formula, system, functional, remark, E(solute at its as-cleaved free-surface site) − E(solute on a substitutional site in bulk Ru) [eV]
germanium impurity at the CSL Σ7 (21-30)[0001] symmetric tilt boundary in close-packed hexagonal ruthenium, one solute per 0.61 nm² of boundary area, r2SCAN, not checked against measurements; the host has moments that may be an artifact, -2.26